Computed values

Ru2Cl5I (Amm2), neutral Ru vacancy, 32-atom cell, from the pure elements | r2SCAN+D3(BJ) | E$_f$ 2.2 eV
Pd$_{12}$Sn$_3$Bi (P4/mmm, No. 123), Sn$_{\mathrm{Pd}}$[0] center (site 4 of 5), relative to the pure elements, supercell of 32 atoms | PET-OMat-S (machine-learned potential) | E$_f$ 0.8 eV
In4Al3P6As (P1), neutral In vacancy (site 1 of 4), 28-atom cell, from the pure elements | HSE06 hybrid DFT (remark: doubtful: it includes the strain energy of another functional's geometry) | E$_f$ 5.1 eV
Pb$_2$Sn$_3$HgS$_6$ (P1, No. 1), S$_{\mathrm{Sn}}$[0] center (site 1 of 3), relative to the pure elements, supercell of 36 atoms | GGA-PBEsol | E$_f$ 1.1 eV
CaMg$_8$Y$_3$ (P3m1, No. 156), V$_{\mathrm{Y}}$[0] center (next to 3 Ca, 12 Mg and 1 Y), relative to the pure elements, supercell of 36 atoms | DFT-LDA (remark: doubtful: it includes the strain energy of another functional's geometry) | E$_f$ 1.4 eV
NbW$_2$MoB$_4$ (Amm2, No. 38), V$_{\mathrm{W}}$[0] center, relative to the pure elements, supercell of 24 atoms | MS-PBEl (remark: doubtful: it includes the strain energy of another functional's geometry) | E$_f$ 2.1 eV
ZnIn2TiO6 (R3), neutral O vacancy (3-fold site), 40-atom cell, from the pure elements | GGA-PBEsol | E$_f$ 4.4 eV
TiPt$_2$SSe$_5$ (P3m1, No. 156), V$_{\mathrm{Pt}}$[0] center (next to 6 Se), relative to the pure elements, supercell of 36 atoms | HSE06+D3(BJ) (remark: doubtful: it includes the strain energy of another functional's geometry) | E$_f$ 4.0 eV
SnGe5Si8 (R3m), neutral Sn-on-Ge antisite (site 1 of 5), 42-atom cell, from the pure elements | PET-OMat-S (machine-learned potential) | E$_f$ 0.4 eV
Cd2Hg2Se3Te (P1), neutral Se vacancy (site 1 of 3), 32-atom cell, from the pure elements | HSE06 hybrid DFT (remark: doubtful: it includes the strain energy of another functional's geometry) | E$_f$ 2.2 eV
Cd$_3$ZnSTe$_3$ (R3m, No. 160), Te$_{\mathrm{i}}$[0] center, relative to the pure elements, supercell of 32 atoms | r2SCAN meta-GGA | E$_f$ 1.7 eV
Si5C (P2/m), neutral Si vacancy (site 5 of 5), 48-atom cell, Si-rich | SevenNet-l3i5 (machine-learned potential) | E$_f$ 0.9 eV
Ba3Bi4O12 (Im-3), neutral O interstitial, 38-atom cell, from the pure elements | HSE06 hybrid DFT (remark: doubtful: it includes the strain energy of another functional's geometry) | E$_f$ 1.8 eV
LuScHfO$_5$ (Cmc2$_1$, No. 36), Hf$_{\mathrm{Sc}}$[0] center, relative to the pure elements, supercell of 32 atoms | GGA-PBEsol | E$_f$ 2.3 eV
Ta3WSe8 (Cm), neutral Se vacancy (site 4 of 8), 36-atom cell, from the pure elements | SevenNet-0 (machine-learned potential) (remark: doubtful: it includes the strain energy of another functional's geometry) | E$_f$ 2.1 eV
Zr4RhCu3 (R-3m), neutral Zr vacancy (14-fold site), 32-atom cell, from the pure elements | BEEF-vdW (remark: doubtful: it includes the strain energy of another functional's geometry) | E$_f$ 2.0 eV